First-principles data

We ran LAK on r²SCAN geometries on an O atom (bonded to 1 In and 2 Ga at 1.86 to 2.13 Å) in InGaZnO4 (amorphous, low density, 5.53 g/cm³) (sample 3, generated by quenching, no defect introduced) (remark: such values missed their lab check; a learned potential made the glass) and found that its ¹⁷O C_Q is 5.97 MHz.
We ran LAK on r²SCAN geometries on an O atom (of a hydroxyl; neighbours In at 2.13 Å (which has 6 O), In at 2.18 Å (6 O), In at 2.25 Å (6 O); H at 0.975 Å; 0.98 Å from the defect) at interstitial H (charge +1; as a hydroxyl; nearest metals In at 2.4 Å, In at 2.5 Å, In at 2.6 Å, Ga at 3.1 Å and In at 3.1 Å) in a-In–Ga–Zn–O with cation ratio In:Ga:Zn = 3:1:1 (remark: such values missed their lab check; a learned potential made the glass) and found that its ¹⁷O C_Q is -6.04 MHz and its quadrupolar asymmetry parameter η_Q is 0.11.
We ran HSE06 on r²SCAN geometries on an O atom (bonded to 2 In and 1 Zn at 1.91 to 2.11 Å) in a-In–Ga–Zn–O with cation ratio In:Ga:Zn = 4:1:1 (sample 2, generated by quenching, no defect introduced) (remark: such values missed their lab check; a learned potential made the glass) and found that its ¹⁷O C_Q is 5.76 MHz.
When an O atom (bonded to 1 In and 3 Zn; 3.49 Å from the defect) at interstitial H (charge +1; as a hydroxyl; nearest metals Zn at 2.5 Å, In at 2.6 Å, In at 2.6 Å, Zn at 2.6 Å and Zn at 2.9 Å) in In-Zn-O in the amorphous phase (In:Zn at. ratio 1:1) is calculated with LAK on r²SCAN geometries (remark: such values missed their lab check; a learned potential made the glass; includes a lasting rearrangement of the glass), the ¹⁷O C_Q is 3.18 MHz.
When an O atom (bonded to 1 In, 1 Ga and 1 Zn; 2.67 Å from the defect) at interstitial H (charge -1; as a hydroxyl; nearest metals Ga at 2.4 Å, In at 2.7 Å, In at 2.9 Å, Zn at 2.9 Å and In at 3.1 Å) in amorphous In-Ga-Zn oxide (In:Ga:Zn = 2:1:1) is calculated with LAK on r²SCAN geometries (remark: such values missed their lab check; a learned potential made the glass; the structure isn't a minimum in HSE06; it may ionize in a larger cell; metals trap two of the electrons, and in HSE06 such forms are almost never as stable as charge +1; includes a lasting rearrangement of the glass), the ¹⁷O C_Q is 5.28 MHz.
When an O atom (bonded to 1 In, 1 Ga and 1 Zn; 3.44 Å from the defect) at an O vacancy holding one H (charge -1; as H on metal; the missing O was bonded to 2 In and 2 Zn; nearest metals In at 1.3 Å, In at 1.7 Å, In at 2.8 Å, Zn at 3.8 Å and Ga at 3.8 Å) in amorphous In-Ga-Zn oxide (In:Ga:Zn = 3:1:2) is calculated with r2SCAN (remark: such values missed their lab check; a learned potential made the glass; metals trap two of the electrons, and in HSE06 such forms are almost never as stable as charge +1), the ¹⁷O C_Q is 5.93 MHz and the quadrupolar asymmetry parameter η_Q is 0.77.
We ran LAK on r²SCAN geometries on an O atom (neighbours In at 2.08 Å (which has 5 O), In at 2.17 Å (5 O), In at 2.31 Å (6 O), In at 2.42 Å (6 O); 2.47 Å from the defect) at an O vacancy (charge +2; the missing O was bonded to 4 In; nearest metals In at 2.3 Å, In at 2.4 Å, In at 2.4 Å, In at 2.8 Å and In at 3.4 Å) in amorphous In-Ga-Zn oxide (In:Ga:Zn = 10:1:1) (remark: such values missed their lab check; a learned potential made the glass) and found that its ¹⁷O C_Q is 2.51 MHz and its quadrupolar asymmetry parameter η_Q is 0.38.
When an O atom (bonded to 4 Zn at 1.97 to 2.03 Å) in Ga-Zn-O in the amorphous phase (Ga:Zn at. ratio 1:5) (sample 1, generated by quenching, no defect introduced) is calculated with r2SCAN (remark: such values missed their lab check; a learned potential made the glass), the ¹⁷O C_Q is 3.87 MHz and the quadrupolar asymmetry parameter η_Q is 0.31.